We ran MS0 on FeTi2Si2 in Immm (+4.5% shear strain between [001] and [010]) and found that its DOS within ~0.2 eV of E<sub>F</sub> is 0.694 states/eV per atom.
We ran HSE03 on WSnTe<sub>4</sub> in Cm and found that its DOS within ~0.2 eV of E<sub>F</sub> is 0.445 states/eV per atom.